First-principles data

a free-standing (110) film of 6 cation layers cut from rutile (P42/mnm) SnO2, 2×1 cell, bare, doped with 2 Ga for Sn and 1 O vacancy per 43 Å² cell, dopants in the second cation layer; PBEsol on r2SCAN+rVV10 geometries (remark: the same calculation in r2SCAN+rVV10 missed its lab check); Ga segregation energy from the middle of the slab, negative values favourable: 0.044 eV per Ga